- Ag2O3 (silver(III) oxide) (Fdd2): rMS-RPBEl theoretical largest spacing between adjacent energy levels near the Fermi level 0.758 eV, theoretical HOMO-LUMO gap 0.758 eV
- MgCrF6 (11-20) surface (P312), thickness t = 4.8 Å: hybrid DFT (HSE06) (remark: doubtful: this k-mesh is coarse for a metal) ionization energy 10.4 eV
- PdNi7Ge2Si6 (Pm), neutral nickel vacancy (VNi) (next to 4 Ni and 6 Si), calculated in a cell of 32 atoms: DFT (PBEsol) average DOS within approximately ±0.4 eV of the Fermi level 0.311 states/eV per atom
- KHSeO3 (potassium hydrogen selenite) (P-1): hybrid DFT (HSE06) volume 15 A^3/atom
- Mg3Se2Te (Cc): hybrid DFT (HSE06) shortest interatomic distance 2.577 angstrom
- GaAl5P6 (P-4m2), Ge substituting for Al (site 3 of 3), 1 in 20: DFT (r2SCAN) substitutional energy 2.3 eV
- Ag8As (I4/mmm), (100) surface, 4.3 Å film: DFT (PBEsol) theoretical band-gap energy 0.0 eV
- Ti2MoPd (110) surface (Fm-3m), thickness t = 6.6 Å: r2SCAN+SOC average DOS within approximately ±0.2 eV of the Fermi level 0.882 states/eV per atom